Calculated properties

InYO₃ (P6₃cm); r2SCAN meta-GGA; band edge's slope at 300 K (valence edge at a fixed lattice) 0.35 meV/K; band edge's zero point shift (valence edge at a fixed lattice) 248 meV; band edge's shift at 300 K (valence edge at a fixed lattice) 302 meV